First-principles data

C6H12N2S4 in P-1; HISS (remark: doubtful); mean electron mass 0.62 electron masses
Na3Ba3As2Bi in P-62m, at 3 GPa; DFT-r2SCAN; mean electron mass 0.30 electron masses
Y2ScGaN4 in Pmmm; DFT-PBEsol; mean electron mass 0.18 electron masses
ScGaCl6 in C2; r2SCAN+D3(BJ) (remark: doubtful); mean electron mass 1.60 electron masses